We ran HSE06 on substitutional Sn on the In site (Sn_In) (next to 3 As and 1 P) in monoclinic In2Ga3PAs4 in Cm (1 in 6) (remark: doubtful: it includes the strain energy of another functional's geometry) and found that its substitution energy is 1.51 eV.
When substitutional Rh on the Li site (Rh_Li) in ferroelectric lithium tantalate (1 in 8) is calculated with PBEsol, the substitution energy is 5.57 eV.
We ran MACE-MPA-0 (machine-learned potential) on Ru substituting for Co in Ti2Co6B in Fm-3m (1 in 24) and found that its substitution energy is 0.22 eV.
When substitutional Ni on the Nb site (Ni_Nb) (6-fold site) in tetragonal Nb3Si2 in P4/mbm (1 in 18) is calculated with PBEsol, the substitution energy is 1.34 eV.
When Hg substituting for Cu in CuInTe2 in I-42d (1 in 10) is calculated with HSE06 (remark: doubtful), the substitution energy is 1.05 eV.
When substitutional Na on the Ca site (Na_Ca) in monoclinic CaY2ZrAs4 in P2/m (1 in 4) is calculated with HSE06, the substitution energy is 2.64 eV.
When substitutional W on the Nb site (W_Nb) (next to 1 In, 12 Mn and 3 Nb) in trigonal Nb3Mn8In in P3m1 (1 in 9) is calculated with PBEsol, the substitution energy is 0.39 eV.
We ran PET-OMat-S (machine-learned potential) on Br substituting for Se in Hg2Zn2S3Se in Cm (1 in 4) and found that its substitution energy is -0.06 eV.
When substitutional Sr on the Na site (Sr_Na) in trigonal NaHf2N3 in P-3m1 (1 in 4) is calculated with r2SCAN, the substitution energy is -0.40 eV.
When substitutional Al on the Ge site (Al_Ge) in skutterudite SrPt4Ge12 (1 in 24) is calculated with PET-MAD-S 1.6 (machine-learned potential), the substitution energy is -0.14 eV.
When substitutional Mn on the Cu site (Mn_Cu) in tetragonal AgCu2PS4 in I-42m (1 in 8) is calculated with vdW-DF-cx (remark: doubtful: it includes the strain energy of another functional's geometry), the substitution energy is 0.45 eV.
We ran r2SCAN on substitutional F on the O site (F_O) in tetragonal AuO in I41/a (1 in 16) and found that its substitution energy is -0.20 eV.
We ran r²SCAN+rVV10 on substitutional Mg on the vanadium site (Mg_V) in cubic VIr3 in Pm-3m (1 in 8) and found that its substitution energy is 0.93 eV.
We ran HSE06 on substitutional Au on the vanadium site (Au_V) in MAX-phase V2GaC (1 in 16) (remark: doubtful: it includes the strain energy of another functional's geometry) and found that its substitution energy is 3.95 eV.
When substitutional Mn on the Sn site (Mn_Sn) in orthorhombic calcium orthostannate in Pbam (1 in 8) is calculated with PBEsol, the substitution energy is 0.48 eV.
We ran HSE06 on Pb substituting for In (next to 4 Ca, 2 Ga and 6 In) in Ca2In5Ga in I4/mmm (1 in 20) and found that its substitution energy is 0.07 eV.